Calculated properties

silicon-doped InAlP2 (P-4m2) with [Si_Al] = 1.4×10²¹ cm⁻³ (12.5% of that sublattice), ordered alloy, periodic array of neutral dopants, at the undoped r2SCAN lattice, site symmetry -42m by DFT (r2SCAN) (remark: not checked against measurements) -> mean nearest-neighbour distance of silicon 2.306 angstrom, distance of Si from the ideal lattice position 0.00 angstrom, mean radius R_1 of the replaced atom's first coordination shell in the dopant-free host 2.389 angstrom
cubic BN (F-43m) with Si on 3.12% of the B sites (2.7×10²¹ cm⁻³), periodic array of neutral dopants, at the undoped r2SCAN lattice, site symmetry -43m by DFT (r2SCAN) (remark: not checked against measurements) -> mean nearest-neighbour distance of silicon 1.682 angstrom, distance of Si from the ideal lattice position 0.00 angstrom, mean radius R_1 of the replaced atom's first coordination shell in the dopant-free host 1.563 angstrom